TPSS run on monoclinic molybdenum diphosphide in C2/m finished: density of states within about 0.2 eV of the Fermi level = 0.242 states/eV per atom
AM05 run on Fe6AlGe2 in P-62m finished: net moment = 1.35 μB per atom